SG4 run on tetragonal ScTaAu8 (P4/m, No. 83) finished: DOS within ~0.4 eV of EF = 0.377 states/eV per atom, maximum phonon frequency at Γ (simulation cell) = 233.5 cm^-1